First-principles data

Within PBE, a (001) slab of B1 LiCl (10.1 Å film) (remark: doubtful: it includes the strain energy of another functional's geometry) is found to have a surface formation energy of 0.10 J/m2. A (010) slab of Pd2Ir (Cmmm) (11.6 Å film) was studied in PET-OMat-S (machine-learned potential), where its surface formation energy equals 2.31 J/m2.